Computed values

1. AlGaN₂ in P3m1: HSE ΔE relative to the P3̄m1 configuration 2.199 meV/atom